Pd3IrNi4 [I4/mmm] by r²SCAN => elastic modulus c11 293 GPa, elastic modulus c12 146 GPa, elastic modulus c13 181 GPa, elastic modulus c33 256 GPa, elastic modulus c44 128 GPa, elastic modulus c66 83.6 GPa